r²SCAN+D3(BJ) predicts that Lu substituting for Zr (site 3 of 3) in HfZr3S6Se2 (P2/m) (1 in 6) has a lattice parameter a of 6.422 Å, a length of lattice vector b of 3.711 Å, a cell length c of 11.79 Å, an average of the 6 shortest interatomic distances from the doping site of 2.667 Å and a relative change in mean atomic volume of -0.118 %. DFT-r2SCAN gives BaIrGa2 (P63/mmc, no. 194) a lattice parameter a of 4.307 Å and a cell length c of 11.81 Å.